r²SCAN gives CuBSeS [I212121] a ρ of 4.99 g/cc, an E_compound − E_competing phases of 37 meV atom⁻¹ and a cohesive energy (E_coh) of 4.20 eV per atom. r²SCAN predicts that Y4Ni2C5 [Pmm2] has an atomic volume of 14.2 Å^3/atom.